DFT results

Crystal & Space group & Method & ΔEf [eV/atom] \\
\hline
Sn₂Mo & P6₂22 & DFT-r2SCAN & 0.22 \\